formula & system & method & remark & binding energy of the Ir 4f7/2 photoemission line (zero at the Fermi level, calibrated using one measured line) [eV] & Ir 4f7/2 core-level shift with respect to the substrate line [eV] \\
\hline
clean (111) surface of iridium & surface Ir atom (bonded to 9 Ir, and to C of the adsorbate; 0.1 Å above the adsorbate-free surface's top heavy atom; one of 3 alike) beside intact adsorbed Ir(acac)3, coverage 0.63 per nm² & RPBE ΔSCF on r2SCAN+rVV10 geometries & its lab check passed, but had no case like this & 60.43 & -0.38 \\